Relaxed structures from a DFT study of a Ga vacancy near the interface of pseudomorphic Al0.25Ga0.75N on GaN(0001)

They can include metastable forms and reference structures, such as a clean host or a free molecule. Learned potentials proposed many of the starting structures, and made any amorphous part.

A periodic cell (Al20Ga139N160, charge +2, net moment 1 μB), relaxed in HSE06:
319
Lattice="12.7344 0 0 0 11.0283 0 0 0 25.7721" pbc="T T T"
N 3.165 1.837 0.672
N 6.331 1.832 0.728
N 9.518 1.835 0.661
N 12.697 1.846 0.699
N 1.578 4.581 0.725
N 4.745 4.579 0.735
N 7.929 4.587 0.713
N 11.116 4.589 0.704
N 3.166 7.337 0.717
N 6.34 7.343 0.674
N 9.525 7.349 0.708
N 12.712 7.329 0.661
N 4.76 10.114 0.724
N 7.934 10.105 0.71
N 11.104 10.106 0.697
N 1.569 10.105 0.767
Ga 7.935 0.919 1.327
Ga 11.102 0.923 1.316
Ga 1.561 0.969 1.283
Ga 9.523 3.665 1.325
Ga 12.704 3.681 1.34
Ga 1.566 6.42 1.326
Ga 4.763 6.417 1.337
Ga 7.932 6.426 1.326
Ga 11.113 6.422 1.32
Ga 3.198 9.164 1.291
Ga 6.353 9.175 1.325
Ga 9.517 9.183 1.33
Ga 12.668 9.155 1.26
Ga 4.737 0.926 1.355
Ga 3.159 3.653 1.365
Ga 6.345 3.67 1.351
N 1.534 0.933 3.289
N 4.706 0.922 3.35
N 7.916 0.917 3.291
N 11.097 0.912 3.265
N 6.335 3.67 3.312
N 9.522 3.67 3.287
N 12.708 3.685 3.283
N 1.57 6.426 3.299
N 4.743 6.412 3.311
N 7.931 6.427 3.291
N 11.117 6.435 3.286
N 3.169 9.179 3.313
N 6.337 9.175 3.294
N 9.519 9.184 3.29
N 12.683 9.167 3.279
N 3.144 3.61 3.363
Ga 1.549 10.111 3.465
Ga 6.333 1.837 3.933
Ga 9.516 1.836 3.925
Ga 1.557 4.578 3.937
Ga 4.739 4.564 3.945
Ga 7.935 4.588 3.925
Ga 11.114 4.588 3.918
Ga 3.157 7.33 3.92
Ga 6.344 7.334 3.926
Ga 9.522 7.347 3.916
Ga 12.707 7.327 3.905
Ga 4.771 10.108 3.92
Ga 7.931 10.11 3.909
Ga 11.095 10.123 3.892
Ga 3.09 1.775 4.024
Ga 12.659 1.854 3.975
N 12.599 1.917 5.836
N 6.323 1.838 5.894
N 9.495 1.837 5.878
N 4.714 4.54 5.909
N 1.573 4.61 5.894
N 7.93 4.593 5.885
N 11.107 4.63 5.872
N 6.342 7.334 5.889
N -0.001 7.368 5.873
N 3.158 7.374 5.889
N 9.529 7.37 5.881
N 4.799 10.112 5.884
N 7.937 10.121 5.872
N 11.11 10.127 5.855
N 3.022 1.679 6.168
Ga 7.94 0.93 6.527
Ga 11.149 0.97 6.489
Ga 6.352 3.672 6.539
Ga 9.537 3.673 6.506
Ga 12.702 3.657 6.485
Ga 1.576 6.429 6.545
Ga 4.775 6.381 6.533
Ga 7.95 6.421 6.524
Ga 11.092 6.414 6.522
Ga 6.409 9.165 6.531
Ga 9.496 9.2 6.518
Ga 4.812 0.891 6.593
Ga 3.103 3.662 6.599
Ga 3.45 9.078 6.643
Ga 12.422 9.057 6.62
N 2.152 0.735 6.819
N 1.826 0.944 8.196
N 11.18 0.926 8.449
N 4.848 0.919 8.517
N 7.993 0.926 8.478
N 0.025 3.709 8.453
N 3.208 3.716 8.522
N 6.386 3.687 8.49
N 9.57 3.689 8.464
N 4.79 6.446 8.478
N 7.976 6.443 8.475
N 1.607 6.452 8.484
N 11.163 6.459 8.47
N 0.033 9.223 8.455
N 3.231 9.186 8.499
N 6.393 9.194 8.478
N 9.576 9.204 8.469
Ga 0.04 1.868 8.985
Ga 3.295 1.892 9.132
Ga 6.429 1.857 9.148
Ga 9.585 1.856 9.107
Ga 1.6 4.611 9.139
Ga 4.81 4.618 9.145
Ga 7.985 4.606 9.122
Ga 11.156 4.606 9.11
Ga 0.021 7.349 9.139
Ga 6.391 7.357 9.128
Ga 9.563 7.363 9.124
Ga 1.645 10.144 9.053
Ga 7.984 10.124 9.13
Ga 11.144 10.15 9.131
Ga 3.201 7.328 9.156
Ga 4.839 10.127 9.171
N 0.059 1.832 10.967
N 1.617 10.14 10.999
N 3.215 1.848 11.055
N 6.4 1.848 11.088
N 9.584 1.849 11.054
N 1.615 4.613 11.077
N 4.798 4.611 11.086
N 7.985 4.607 11.071
N 11.165 4.606 11.059
N 0.022 7.371 11.065
N 3.202 7.36 11.085
N 6.386 7.362 11.07
N 9.571 7.36 11.069
N 4.805 10.118 11.093
N 7.98 10.119 11.074
N 11.169 10.12 11.061
Ga 1.622 0.936 11.701
Ga 4.807 0.933 11.732
Ga 7.997 0.93 11.724
Ga 11.184 0.94 11.684
Ga 0.024 3.673 11.677
Ga 3.205 3.691 11.723
Ga 6.395 3.69 11.72
Ga 9.574 3.684 11.713
Ga 1.605 6.444 11.733
Ga 4.801 6.446 11.736
Ga 7.979 6.442 11.722
Ga 11.162 6.442 11.718
Ga 0.028 9.21 11.701
Ga 3.2 9.206 11.702
Ga 6.398 9.192 11.735
Ga 9.573 9.198 11.71
N 1.639 0.944 13.65
N 11.14 0.949 13.642
N 0.016 3.675 13.622
N 3.193 9.202 13.638
N 9.57 9.199 13.647
N 4.763 0.946 13.675
N 8.011 0.944 13.673
N 3.199 3.648 13.67
N 9.568 3.65 13.665
N 6.384 3.686 13.656
N 1.575 6.458 13.676
N 4.819 6.461 13.681
N 7.945 6.459 13.673
N 11.19 6.458 13.667
N 0.023 9.169 13.652
N 6.385 9.163 13.68
Ga 0.018 1.847 14.289
Al 3.199 1.846 14.28
Ga 6.388 1.848 14.3
Al 9.574 1.846 14.272
Ga 1.601 4.597 14.29
Ga 4.792 4.602 14.301
Ga 7.976 4.602 14.298
Ga 11.163 4.598 14.286
Al 0.014 7.364 14.277
Ga 3.196 7.365 14.299
Al 6.384 7.359 14.29
Ga 9.567 7.361 14.296
Ga 1.608 10.12 14.295
Ga 4.787 10.116 14.297
Ga 7.979 10.117 14.3
Ga 11.161 10.121 14.284
N 3.19 1.842 16.169
N 9.564 1.842 16.164
N 0.011 1.877 16.239
N 6.376 1.877 16.248
N 1.568 4.582 16.241
N 4.812 4.583 16.25
N 7.939 4.582 16.248
N 11.184 4.582 16.238
N 0.008 7.362 16.167
N 3.191 7.395 16.247
N 6.376 7.357 16.177
N 9.56 7.392 16.246
N 1.63 10.099 16.243
N 4.751 10.096 16.247
N 7.998 10.097 16.249
N 11.123 10.099 16.237
Al 0.007 3.68 16.846
Ga 9.561 3.672 16.849
Ga 11.159 6.442 16.85
Al 9.56 9.196 16.847
Ga 1.607 0.929 16.855
Ga 4.775 0.928 16.855
Ga 7.977 0.929 16.852
Ga 11.145 0.928 16.851
Ga 3.189 3.672 16.853
Al 6.375 3.681 16.85
Ga 1.59 6.443 16.851
Ga 4.789 6.443 16.857
Ga 7.96 6.442 16.855
Ga 0.007 9.189 16.853
Al 3.19 9.196 16.852
Ga 6.374 9.187 16.856
N 0 3.677 18.738
N 6.367 3.679 18.741
N 3.182 9.193 18.744
N 9.552 9.194 18.739
N 1.624 0.939 18.81
N 4.742 0.94 18.811
N 7.992 0.941 18.807
N 11.111 0.94 18.807
N 3.183 3.64 18.809
N 9.551 3.641 18.805
N 1.559 6.454 18.808
N 4.806 6.455 18.812
N 7.926 6.454 18.81
N 11.176 6.454 18.806
N 0.001 9.156 18.809
N 6.366 9.156 18.811
Ga 0 1.848 19.412
Al 3.182 1.84 19.413
Ga 6.367 1.848 19.411
Al 9.55 1.841 19.408
Ga 1.584 4.593 19.41
Ga 4.781 4.593 19.412
Ga 7.951 4.593 19.411
Ga 11.148 4.593 19.408
Al -0.001 7.354 19.41
Ga 3.182 7.362 19.415
Al 6.366 7.354 19.412
Ga 9.55 7.362 19.408
Ga 1.598 10.107 19.415
Ga 4.767 10.108 19.415
Ga 7.965 10.108 19.41
Ga 11.136 10.107 19.411
N 3.174 1.837 21.307
N 9.54 1.838 21.299
N 6.358 7.351 21.304
N 12.727 7.353 21.305
N 6.357 1.875 21.372
N 12.728 1.875 21.374
N 1.552 4.576 21.37
N 4.799 4.575 21.373
N 7.916 4.575 21.372
N 11.166 4.576 21.368
N 3.176 7.39 21.379
N 9.541 7.388 21.369
N 1.616 10.09 21.38
N 4.733 10.09 21.378
N 7.981 10.091 21.371
N 11.103 10.089 21.373
Ga 1.59 0.923 21.972
Ga 4.76 0.924 21.969
Ga 7.955 0.923 21.968
Ga 11.123 0.924 21.962
Ga 3.175 3.668 21.969
Al 6.356 3.675 21.974
Ga 9.54 3.667 21.965
Al 12.725 3.678 21.968
Ga 1.576 6.434 21.968
Ga 4.775 6.434 21.971
Ga 7.942 6.435 21.968
Ga 11.139 6.436 21.963
Al 3.175 9.19 21.979
Ga 6.358 9.18 21.969
Al 9.539 9.188 21.966
Ga 12.726 9.181 21.971
N 1.609 0.934 23.945
N 4.724 0.937 23.934
N 7.971 0.936 23.932
N 11.087 0.938 23.925
N 3.168 3.632 23.933
N 9.532 3.635 23.927
N 6.347 3.672 23.876
N 12.72 3.678 23.867
N 1.544 6.444 23.934
N 4.794 6.444 23.937
N 7.906 6.449 23.931
N 11.158 6.45 23.925
N 6.349 9.146 23.935
N 12.72 9.148 23.944
N 3.167 9.188 23.888
N 9.53 9.186 23.863
Al 3.171 1.839 24.532
Ga 6.347 1.84 24.532
Al 9.527 1.838 24.529
Ga 12.708 1.846 24.511
Ga 1.575 4.584 24.53
Ga 4.76 4.584 24.536
Ga 7.936 4.589 24.524
Ga 11.126 4.59 24.518
Ga 3.17 7.343 24.518
Al 6.35 7.346 24.536
Al 12.717 7.338 24.523
Ga 9.531 7.352 24.518
Ga 1.578 10.105 24.528
Ga 4.763 10.111 24.523
Ga 7.944 10.105 24.52
Ga 11.111 10.108 24.506

A periodic cell (Al20Ga139N160, charge +1), relaxed in HSE06:
319
Lattice="12.7344 0 0 0 11.0283 0 0 0 25.7721" pbc="T T T"
N 3.183 1.84 0.667
N 6.367 1.843 0.707
N 9.546 1.84 0.663
N 12.731 1.842 0.712
N 1.588 4.599 0.704
N 4.778 4.596 0.707
N 7.955 4.595 0.71
N 11.14 4.596 0.707
N 3.183 7.353 0.707
N 6.366 7.353 0.665
N 9.548 7.355 0.71
N 12.732 7.351 0.663
N 1.592 10.108 0.712
N 4.775 10.107 0.704
N 7.959 10.109 0.709
N 11.135 10.107 0.703
Ga 1.595 0.923 1.309
Ga 4.776 0.92 1.315
Ga 7.962 0.922 1.325
Ga 11.129 0.919 1.314
Ga 3.183 3.68 1.315
Ga 6.366 3.677 1.34
Ga 9.548 3.672 1.327
Ga 12.732 3.686 1.328
Ga 1.585 6.439 1.325
Ga 4.78 6.437 1.325
Ga 7.952 6.436 1.327
Ga 11.143 6.437 1.325
Ga 3.188 9.188 1.328
Ga 6.367 9.184 1.326
Ga 9.546 9.19 1.339
Ga 12.726 9.182 1.315
N 1.591 0.922 3.297
N 4.776 0.916 3.277
N 7.958 0.92 3.288
N 11.133 0.915 3.276
N 0 3.686 3.285
N 3.179 3.684 3.277
N 6.364 3.676 3.298
N 9.55 3.673 3.29
N 1.588 6.44 3.291
N 4.776 6.436 3.289
N 7.955 6.433 3.29
N 11.141 6.436 3.289
N 3.188 9.191 3.286
N 6.366 9.188 3.289
N 9.547 9.19 3.297
N 12.724 9.188 3.277
Ga 3.185 1.843 3.872
Ga 6.367 1.837 3.918
Ga 9.547 1.838 3.921
Ga 12.727 1.841 3.866
Ga 1.591 4.602 3.915
Ga 4.774 4.599 3.918
Ga 7.958 4.595 3.922
Ga 11.138 4.598 3.918
Ga 3.185 7.353 3.918
Ga 6.367 7.352 3.924
Ga 9.546 7.351 3.92
Ga 12.729 7.353 3.921
Ga 1.588 10.107 3.867
Ga 4.778 10.109 3.915
Ga 7.956 10.11 3.92
Ga 11.137 10.109 3.915
N 3.39 1.962 5.807
N 12.527 1.958 5.802
N 1.588 9.87 5.805
N 6.373 1.839 5.881
N 9.542 1.839 5.883
N 1.591 4.608 5.883
N 4.781 4.604 5.882
N 7.958 4.594 5.883
N 11.134 4.601 5.881
N 3.189 7.348 5.883
N 12.725 7.346 5.884
N 6.37 7.353 5.884
N 9.545 7.351 5.882
N 4.783 10.106 5.883
N 7.957 10.111 5.882
N 11.132 10.105 5.883
Ga 4.818 0.887 6.547
Ga 7.957 0.914 6.523
Ga 11.098 0.887 6.545
Ga 0.004 3.733 6.545
Ga 3.178 3.736 6.546
Ga 6.369 3.676 6.522
Ga 9.546 3.676 6.522
Ga 1.59 6.449 6.524
Ga 4.787 6.437 6.524
Ga 7.957 6.429 6.521
Ga 11.127 6.435 6.523
Ga 3.234 9.172 6.547
Ga 6.378 9.184 6.524
Ga 9.536 9.183 6.523
Ga 12.68 9.17 6.546
N 4.783 0.914 8.485
N 7.958 0.917 8.477
N 11.134 0.914 8.483
N 3.183 3.688 8.485
N 6.366 3.675 8.48
N 9.549 3.675 8.477
N 12.733 3.687 8.486
N 1.591 6.435 8.479
N 4.778 6.435 8.477
N 7.958 6.433 8.477
N 11.137 6.435 8.477
N 3.191 9.186 8.487
N 6.366 9.192 8.479
N 9.549 9.191 8.481
N 12.724 9.186 8.485
N 1.593 0.919 8.736
Ga 6.378 1.841 9.126
Ga 9.539 1.842 9.123
Ga 3.235 1.869 9.133
Ga 12.683 1.867 9.134
Ga 1.592 4.603 9.137
Ga 4.785 4.605 9.126
Ga 7.959 4.598 9.12
Ga 11.129 4.604 9.126
Ga 3.188 7.34 9.128
Ga 12.727 7.341 9.125
Ga 6.37 7.354 9.12
Ga 9.545 7.352 9.123
Ga 1.59 10.051 9.136
Ga 4.783 10.107 9.137
Ga 7.957 10.109 9.124
Ga 11.135 10.106 9.137
N 3.19 1.843 11.079
N 6.368 1.836 11.076
N 9.549 1.839 11.07
N 12.726 1.84 11.083
N 1.593 4.598 11.082
N 4.774 4.598 11.076
N 7.96 4.597 11.073
N 11.138 4.598 11.076
N 3.184 7.349 11.077
N 6.367 7.353 11.07
N 9.549 7.35 11.075
N 12.732 7.351 11.072
N 1.588 10.102 11.085
N 4.778 10.111 11.082
N 7.956 10.111 11.076
N 11.143 10.111 11.082
Ga 1.593 0.921 11.718
Ga 4.779 0.919 11.728
Ga 7.96 0.919 11.723
Ga 11.133 0.919 11.727
Ga 3.185 3.682 11.728
Ga 6.368 3.677 11.71
Ga 9.548 3.675 11.721
Ga 12.731 3.684 11.716
Ga 1.589 6.437 11.725
Ga 4.779 6.436 11.723
Ga 7.956 6.434 11.719
Ga 11.14 6.435 11.722
Ga 3.188 9.186 11.717
Ga 6.37 9.187 11.723
Ga 9.546 9.189 11.711
Ga 12.727 9.184 11.728
N 1.621 0.937 13.672
N 4.745 0.937 13.679
N 7.988 0.937 13.676
N 11.111 0.937 13.678
N 3.183 3.643 13.679
N 9.549 3.642 13.675
N 6.366 3.677 13.652
N 12.733 3.678 13.655
N 1.56 6.452 13.678
N 4.804 6.451 13.676
N 7.928 6.451 13.675
N 11.171 6.451 13.676
N 3.183 9.19 13.656
N 6.366 9.156 13.677
N 9.549 9.191 13.653
N 12.732 9.156 13.679
Ga -0.001 1.841 14.298
Al 3.183 1.839 14.283
Ga 6.367 1.841 14.299
Al 9.549 1.839 14.284
Ga 1.589 4.596 14.3
Ga 4.777 4.595 14.299
Ga 7.956 4.595 14.297
Ga 11.141 4.595 14.299
Ga 3.183 7.354 14.3
Al 6.367 7.353 14.283
Ga 9.549 7.354 14.298
Al 12.732 7.352 14.286
Ga 1.592 10.109 14.298
Ga 4.774 10.108 14.3
Ga 7.959 10.109 14.299
Ga 11.138 10.108 14.3
N 3.182 1.839 16.174
N 9.55 1.839 16.175
N -0.001 1.873 16.249
N 6.366 1.874 16.25
N 4.804 4.578 16.25
N 7.927 4.578 16.249
N 11.171 4.578 16.25
N -0.001 7.353 16.176
N 6.366 7.353 16.174
N 9.55 7.388 16.249
N 1.621 10.093 16.249
N 7.988 10.093 16.25
N 1.56 4.578 16.251
N 3.182 7.388 16.251
N 4.744 10.092 16.25
N 11.111 10.092 16.25
Ga 1.598 0.924 16.855
Ga 4.767 0.924 16.855
Ga 7.965 0.924 16.855
Ga 11.134 0.924 16.855
Ga 3.182 3.668 16.855
Al 6.366 3.677 16.851
Ga 9.549 3.668 16.855
Al 12.733 3.677 16.851
Ga 1.583 6.438 16.856
Ga 4.782 6.438 16.855
Ga 7.95 6.438 16.855
Ga 11.148 6.438 16.855
Al 3.182 9.191 16.851
Ga 6.366 9.182 16.855
Al 9.549 9.191 16.851
Ga 12.733 9.183 16.855
N 6.366 3.677 18.741
N 12.733 3.677 18.741
N 3.182 9.191 18.741
N 9.549 9.191 18.741
N 1.623 0.939 18.81
N 4.741 0.939 18.809
N 7.99 0.939 18.809
N 11.109 0.939 18.809
N 3.182 3.639 18.809
N 9.549 3.64 18.809
N 1.558 6.452 18.81
N 4.806 6.453 18.809
N 7.925 6.452 18.809
N 11.173 6.453 18.809
N 6.365 9.154 18.809
N 12.733 9.154 18.81
Al 3.182 1.839 19.412
Ga 6.366 1.847 19.412
Al 9.549 1.839 19.411
Ga 12.733 1.847 19.413
Ga 1.583 4.592 19.413
Ga 4.781 4.592 19.412
Ga 7.951 4.592 19.412
Ga 11.148 4.592 19.412
Ga 3.182 7.361 19.412
Al 6.366 7.353 19.411
Ga 9.549 7.361 19.412
Al 12.733 7.353 19.411
Ga 1.597 10.106 19.413
Ga 4.767 10.106 19.413
Ga 7.964 10.106 19.412
Ga 11.134 10.106 19.413
N 3.182 1.839 21.302
N 9.549 1.839 21.301
N 6.366 7.353 21.3
N 12.732 7.353 21.3
N 6.366 1.876 21.37
N 12.733 1.876 21.371
N 1.558 4.577 21.37
N 4.806 4.577 21.37
N 7.925 4.577 21.369
N 11.173 4.577 21.37
N 3.182 7.391 21.37
N 9.549 7.39 21.369
N 1.622 10.092 21.371
N 4.742 10.091 21.37
N 7.99 10.092 21.369
N 11.109 10.091 21.37
Ga 1.598 0.924 21.97
Ga 4.767 0.924 21.969
Ga 7.965 0.924 21.969
Ga 11.133 0.924 21.969
Ga 3.182 3.669 21.969
Al 6.366 3.677 21.971
Ga 9.549 3.669 21.969
Al 12.732 3.677 21.971
Ga 1.583 6.439 21.968
Ga 4.782 6.439 21.969
Ga 7.95 6.438 21.97
Ga 11.148 6.439 21.969
Al 3.182 9.191 21.971
Ga 6.366 9.182 21.969
Al 9.548 9.191 21.97
Ga 12.732 9.182 21.969
N 1.624 0.94 23.931
N 4.74 0.94 23.928
N 7.991 0.939 23.927
N 11.106 0.94 23.928
N 3.182 3.638 23.929
N 9.548 3.638 23.927
N 6.366 3.677 23.865
N 12.732 3.677 23.866
N 1.556 6.455 23.926
N 4.809 6.454 23.927
N 7.923 6.453 23.928
N 11.174 6.454 23.927
N 3.182 9.191 23.866
N 6.366 9.151 23.927
N 9.547 9.19 23.864
N 12.732 9.151 23.928
Al 3.183 1.84 24.532
Ga 6.367 1.845 24.522
Al 9.547 1.84 24.532
Ga 12.731 1.845 24.521
Ga 1.586 4.596 24.519
Ga 4.78 4.595 24.522
Ga 7.953 4.594 24.525
Ga 11.143 4.595 24.522
Ga 3.182 7.356 24.522
Al 6.366 7.353 24.534
Ga 9.548 7.358 24.524
Al 12.732 7.352 24.532
Ga 1.594 10.107 24.521
Ga 4.772 10.107 24.52
Ga 7.961 10.108 24.524
Ga 11.134 10.107 24.519

A periodic cell (Al20Ga139N160, charge +1, net moment 4 μB), relaxed in HSE06:
319
Lattice="12.7344 0 0 0 11.0283 0 0 0 25.7721" pbc="T T T"
N 3.183 1.839 0.669
N 6.369 1.842 0.707
N 9.547 1.84 0.663
N 12.732 1.842 0.713
N 1.589 4.599 0.705
N 4.779 4.596 0.708
N 7.956 4.594 0.711
N 11.14 4.596 0.708
N 12.732 7.35 0.663
N 3.183 7.352 0.707
N 6.367 7.352 0.666
N 9.549 7.355 0.71
N 1.593 10.107 0.713
N 4.776 10.107 0.704
N 7.96 10.109 0.71
N 11.136 10.107 0.704
Ga 1.595 0.923 1.31
Ga 4.777 0.919 1.315
Ga 7.962 0.922 1.326
Ga 11.129 0.919 1.315
Ga 3.183 3.68 1.315
Ga 6.367 3.677 1.341
Ga 9.548 3.671 1.327
Ga 12.732 3.685 1.328
Ga 1.586 6.439 1.326
Ga 4.781 6.437 1.326
Ga 7.953 6.435 1.328
Ga 11.144 6.437 1.326
Ga 3.19 9.187 1.328
Ga 6.368 9.184 1.327
Ga 9.547 9.189 1.34
Ga 12.726 9.181 1.315
N 1.592 0.921 3.301
N 4.778 0.915 3.277
N 7.959 0.919 3.289
N 11.133 0.915 3.277
N 0.001 3.686 3.285
N 3.18 3.684 3.277
N 6.365 3.675 3.299
N 9.55 3.673 3.291
N 1.589 6.439 3.292
N 4.777 6.435 3.289
N 7.956 6.432 3.29
N 11.142 6.435 3.289
N 3.19 9.189 3.285
N 6.367 9.187 3.29
N 9.548 9.189 3.298
N 12.725 9.187 3.277
Ga 3.188 1.843 3.87
Ga 6.368 1.836 3.918
Ga 9.547 1.837 3.921
Ga 12.727 1.842 3.866
Ga 1.591 4.601 3.916
Ga 4.775 4.598 3.918
Ga 7.959 4.595 3.923
Ga 11.139 4.598 3.918
Ga 3.186 7.352 3.918
Ga 6.368 7.351 3.924
Ga 9.547 7.35 3.921
Ga 12.729 7.353 3.921
Ga 1.589 10.103 3.866
Ga 4.779 10.109 3.915
Ga 7.957 10.109 3.921
Ga 11.138 10.108 3.915
N 3.398 1.965 5.803
N 12.518 1.964 5.801
N 1.59 9.86 5.802
N 6.375 1.838 5.882
N 9.541 1.839 5.884
N 1.591 4.607 5.884
N 4.782 4.603 5.882
N 7.958 4.593 5.884
N 11.133 4.603 5.882
N 3.19 7.345 5.883
N 12.725 7.345 5.885
N 6.371 7.352 5.885
N 9.545 7.352 5.883
N 4.783 10.106 5.883
N 7.957 10.11 5.883
N 11.133 10.105 5.883
Ga 4.821 0.887 6.547
Ga 7.957 0.914 6.524
Ga 11.096 0.887 6.547
Ga 0.002 3.735 6.546
Ga 3.179 3.735 6.546
Ga 6.37 3.676 6.522
Ga 9.546 3.676 6.523
Ga 1.591 6.448 6.525
Ga 4.788 6.436 6.524
Ga 7.958 6.429 6.522
Ga 11.127 6.436 6.524
Ga 3.235 9.169 6.547
Ga 6.379 9.183 6.524
Ga 9.537 9.183 6.524
Ga 12.681 9.169 6.547
N 4.782 0.914 8.485
N 7.958 0.916 8.478
N 11.134 0.914 8.485
N 3.183 3.688 8.485
N 6.366 3.675 8.48
N 9.549 3.675 8.478
N 12.733 3.687 8.487
N 1.591 6.435 8.48
N 4.778 6.435 8.478
N 7.958 6.433 8.478
N 11.137 6.435 8.478
N 3.191 9.186 8.488
N 6.366 9.191 8.479
N 9.55 9.191 8.482
N 12.725 9.186 8.485
N 1.591 0.92 8.745
Ga 6.378 1.84 9.127
Ga 9.538 1.842 9.125
Ga 3.234 1.869 9.135
Ga 12.681 1.867 9.138
Ga 1.592 4.602 9.138
Ga 4.785 4.604 9.127
Ga 7.959 4.598 9.121
Ga 11.128 4.604 9.127
Ga 3.188 7.34 9.128
Ga 12.728 7.341 9.126
Ga 6.37 7.353 9.121
Ga 9.545 7.352 9.124
Ga 1.589 10.051 9.139
Ga 4.783 10.106 9.138
Ga 7.957 10.109 9.125
Ga 11.135 10.106 9.138
N 3.19 1.843 11.081
N 6.367 1.836 11.077
N 9.548 1.838 11.072
N 12.725 1.841 11.087
N 1.593 4.598 11.083
N 4.773 4.598 11.077
N 7.96 4.596 11.074
N 11.138 4.598 11.077
N 3.184 7.348 11.078
N 6.367 7.353 11.071
N 9.549 7.35 11.076
N 12.732 7.351 11.072
N 1.588 10.102 11.087
N 4.777 10.111 11.083
N 7.955 10.111 11.077
N 11.143 10.111 11.083
Ga 1.592 0.921 11.719
Ga 4.779 0.919 11.729
Ga 7.96 0.919 11.724
Ga 11.132 0.919 11.729
Ga 3.185 3.682 11.729
Ga 6.368 3.677 11.71
Ga 9.547 3.675 11.722
Ga 12.731 3.684 11.718
Ga 1.589 6.437 11.726
Ga 4.779 6.435 11.723
Ga 7.956 6.434 11.72
Ga 11.14 6.435 11.723
Ga 3.188 9.186 11.718
Ga 6.369 9.186 11.724
Ga 9.546 9.189 11.713
Ga 12.727 9.184 11.73
N 1.621 0.937 13.673
N 4.745 0.936 13.68
N 7.988 0.937 13.677
N 11.11 0.936 13.68
N 3.182 3.643 13.68
N 9.549 3.642 13.677
N 6.366 3.676 13.653
N 12.733 3.678 13.657
N 1.56 6.452 13.679
N 4.804 6.451 13.677
N 7.928 6.45 13.676
N 11.171 6.451 13.677
N 3.183 9.19 13.657
N 6.366 9.156 13.678
N 9.549 9.19 13.654
N 12.732 9.155 13.68
Ga -0.001 1.84 14.299
Al 3.182 1.838 14.284
Ga 6.367 1.841 14.3
Al 9.549 1.839 14.286
Ga 1.589 4.596 14.301
Ga 4.777 4.595 14.3
Ga 7.956 4.595 14.298
Ga 11.141 4.595 14.3
Ga 3.183 7.353 14.301
Al 6.367 7.352 14.284
Ga 9.549 7.354 14.299
Al 12.732 7.352 14.287
Ga 1.592 10.109 14.299
Ga 4.774 10.108 14.301
Ga 7.959 10.109 14.3
Ga 11.138 10.108 14.301
N 3.182 1.838 16.175
N 9.55 1.839 16.176
N 7.927 4.578 16.25
N -0.001 7.352 16.177
N 6.366 7.353 16.175
N -0.001 1.873 16.25
N 6.366 1.874 16.251
N 1.56 4.578 16.252
N 4.805 4.578 16.251
N 11.171 4.578 16.251
N 3.183 7.387 16.252
N 9.55 7.388 16.25
N 1.621 10.093 16.25
N 4.744 10.092 16.252
N 7.988 10.092 16.251
N 11.111 10.092 16.252
Ga 1.598 0.924 16.857
Ga 4.767 0.924 16.856
Ga 7.965 0.924 16.857
Ga 11.134 0.924 16.856
Ga 3.183 3.668 16.856
Al 6.366 3.677 16.852
Ga 9.549 3.668 16.857
Al 12.733 3.676 16.852
Ga 1.583 6.438 16.857
Ga 4.782 6.438 16.857
Ga 7.95 6.438 16.856
Ga 11.148 6.438 16.857
Ga -0.001 9.182 16.857
Al 3.182 9.191 16.852
Ga 6.366 9.182 16.856
Al 9.549 9.191 16.852
N 6.366 3.677 18.742
N 12.733 3.676 18.742
N 3.182 9.191 18.742
N 9.55 9.191 18.742
N 1.623 0.938 18.811
N 4.742 0.938 18.811
N 7.99 0.938 18.811
N 11.109 0.938 18.811
N 3.182 3.639 18.811
N 9.549 3.639 18.811
N 1.558 6.452 18.811
N 4.807 6.452 18.811
N 7.925 6.452 18.81
N 11.174 6.452 18.811
N -0.001 9.154 18.811
N 6.366 9.153 18.81
Ga -0.001 1.846 19.414
Al 3.182 1.839 19.413
Ga 6.366 1.847 19.413
Al 9.55 1.839 19.412
Ga 1.584 4.591 19.414
Ga 4.781 4.592 19.413
Ga 7.951 4.592 19.413
Ga 11.148 4.592 19.413
Ga 3.183 7.361 19.413
Al 6.366 7.353 19.412
Ga 9.549 7.36 19.413
Al 12.733 7.353 19.412
Ga 1.597 10.106 19.414
Ga 4.767 10.106 19.414
Ga 7.965 10.106 19.413
Ga 11.134 10.106 19.414
N 3.182 1.839 21.303
N 9.55 1.839 21.302
N 6.367 7.353 21.301
N 12.733 7.353 21.302
N -0.001 1.876 21.372
N 6.366 1.876 21.371
N 1.558 4.577 21.372
N 4.806 4.577 21.371
N 7.926 4.577 21.37
N 11.173 4.577 21.371
N 3.183 7.39 21.371
N 9.549 7.39 21.37
N 1.623 10.092 21.372
N 4.742 10.091 21.372
N 7.99 10.091 21.37
N 11.109 10.091 21.372
Ga 1.598 0.924 21.971
Ga 4.767 0.924 21.97
Ga 7.965 0.923 21.97
Ga 11.133 0.924 21.97
Ga 3.183 3.668 21.97
Al 6.366 3.677 21.971
Ga 9.549 3.668 21.97
Al 12.733 3.677 21.972
Ga 1.583 6.439 21.968
Ga 4.782 6.438 21.97
Ga 7.95 6.438 21.971
Ga 11.148 6.438 21.97
Al 3.182 9.191 21.972
Ga 6.367 9.182 21.969
Al 9.549 9.19 21.971
Ga 12.733 9.182 21.97
N 1.625 0.94 23.932
N 4.74 0.94 23.93
N 7.992 0.939 23.928
N 11.107 0.94 23.93
N 3.183 3.638 23.93
N 9.549 3.638 23.928
N 6.367 3.677 23.866
N 12.732 3.677 23.867
N 1.556 6.454 23.927
N 4.809 6.454 23.928
N 7.924 6.453 23.929
N 11.175 6.454 23.928
N -0.001 9.151 23.93
N 3.182 9.19 23.867
N 6.367 9.15 23.928
N 9.548 9.19 23.865
Al 3.184 1.839 24.533
Ga 6.368 1.845 24.523
Al 9.548 1.84 24.533
Ga 12.732 1.844 24.523
Ga 1.586 4.595 24.52
Ga 4.781 4.594 24.523
Ga 7.954 4.594 24.526
Ga 11.143 4.594 24.523
Ga 3.183 7.356 24.522
Al 6.367 7.353 24.535
Ga 9.549 7.357 24.525
Al 12.733 7.351 24.532
Ga 1.595 10.106 24.523
Ga 4.772 10.106 24.52
Ga 7.962 10.107 24.525
Ga 11.135 10.106 24.52
